compound	symmetry	system	functional	result
K6MgO4	P6_3mc	start: r²SCAN	G₀W₀@r2SCAN	minimum over k of Ec(k) − Ev(k) in r2SCAN-based G0W0 4.00 eV; lowest direct bandgap relative to the fundamental bandgap (one-shot GW from r2SCAN) 0.00 eV
Li2Mo3Se4	P1	-	r²SCAN	atomic volume 18.8 Å3/atom